Calculated properties

Q: What does RPBE//rev-vdW-DF2 give for the reaction Si2H6* → 2 SiH3* on Ru(10-15) precovered with 5.9 Si per nm² (1.35 nm² cell) (remark: an adsorbate has partly split; an adsorbed state may be short-lived; it may split as it lands)?
A: The transition-state energy relative to the adsorbed reactant is 0.26 eV.

Q: What does r2SCAN+rVV10//rev-vdW-DF2 give for CH₃CH₂OH* → CH₃CH₂O* + H* on acac-precovered Mo(110) (2.3 acac/nm²) (1.75 nm² cell, acac: acetylacetonate) (remark: the same calculation in rev-vdW-DF2 missed its lab check on clean surfaces' barriers; the layer has a lower arrangement that the search missed; the barrier may be too high, as the path starts above the reactants' lowest state)?
A: The transition-state energy relative to the adsorbed reactant is 0.67 eV and the reverse barrier height, Eb,rev, from products at infinite separation on the surface is 2.27 eV.

Q: What does RPBE//rev-vdW-DF2 give for the reaction CH3CH* → CH2CH* + H* on Ir(100)?
A: The transition-state energy relative to the adsorbed reactant is 0.69 eV.

Task: estimate the optB88-vdW//rev-vdW-DF2 result for the reaction SiH3Cl* → SiH3* + Cl* on Si-terminated tetragonal MoSi2(112) precovered with 3.6 (Cp) per nm² (1.65 nm² of surface per periodic cell) (remark: the same calculation in rev-vdW-DF2 missed its lab check on clean surfaces' barriers; the barrier may be too high, as the path starts above the reactants' lowest state; the layer rearranges into a higher form than its reference, and a lower one may exist; the search may have missed a lower arrangement of the layer).
Answer: transition-state energy relative to the adsorbed reactant 1.30 eV and ETS relative to the gas-phase reactant 0.90 eV

Task: estimate the RPBE//rev-vdW-DF2 result for SiH₂N(CH₃)₂* → N(CH₃)₂* + SiH₂* on Co/Si-terminated CoSi₂(110) (remark: the saddle has no imaginary mode on a rigid slab; the barrier may be too low, as DFT didn't follow the whole path).
Answer: transition-state energy relative to the adsorbed reactant 0.72 eV

Task: estimate the r2SCAN+rVV10//rev-vdW-DF2 result for the reaction Al(Me-amd)(C2H5)* → Al(Me-amd)* + C2H5* on Al-terminated NiAl(100) (Me-amd: N,N'-dimethylacetamidinate) (remark: the same calculation in rev-vdW-DF2 missed its lab check; the barrier may be too low, as DFT didn't follow the whole path).
Answer: transition-state energy relative to the adsorbed reactant 1.10 eV

Q: What does RPBE//rev-vdW-DF2 give for the elementary step SiHN(C(CH₃)(NCH(CH₃)₂))(CH(CH₃)₂)(ads) → SiN(C(CH₃)(NCH(CH₃)₂))(CH(CH₃)₂)(ads) + H(ads) on NiSi(010) with Ni/Si termination, indexed with axes b < a < c (remark: may include a sideways shift of the top layer, which this method favours)?
A: The transition-state energy relative to the adsorbed reactant is 0.97 eV.

Q: What does rev-vdW-DF2 give for RuF5* → RuF4* + F* on Al/Ru-terminated RuAl(110) (remark: this method missed its lab check; it probably has a faster way to split; further bonds break past the saddle)?
A: The transition-state energy relative to the adsorbed reactant is 0.10 eV and the ETS relative to the gas-phase reactant is -5.33 eV.